Calculated properties

| Compound | Space group | System | Theory | Remark | Magnetic moment [μB per atom] |
|---|---|---|---|---|---|
| AlCrS4Zn | Imma | - | PBEsol | - | 0.43 |
| AlO3Ti | R3c | - | PBE | - | 0.20 |
| Co3Ge2Hf2SiTi | Pm | - | PBE | doubtful | 0.09 |
| FeGeMn2 | Ama2 | (100)-oriented surface, t_film = 6.2 Å | PBEsol | doubtful | 1.03 |
| Ir3Zr | - | film with its surfaces parallel to the (111) planes, approximately 9 Å thick, with Ru on the outermost Ir sites | PBEsol | - | 0.00 |
| EuGe2 | P6/mmm | (11-20)-oriented surface, t_film = 11.0 Å | PBE | - | 2.33 |
| ClINiO8 | R3 | two-dimensional crystal, 1L | LDA | - | 0.18 |
| As2BaCr2 | I4/mmm | - | r2SCAN | not the ground state | 1.09 |